PdPt2Ca4 in R-3m, #166 was studied in HSE06, where its mean atomic volume equals 24 Å³/atom.

Within PBEsol, Bi at the Mg position (Bi(Mg)) (site 1 of 2) in Pb5Mg3S8 in Amm2, #38 (1 out of 6) (remark: doubtful: it relaxed to a cell whose proportions differ from the given one's by over 8%) is found to have a computed largest eigenvalue gap in the neighborhood of the Fermi level of 0.730 eV and a computed gap between the highest occupied and lowest unoccupied levels of 0.000 eV.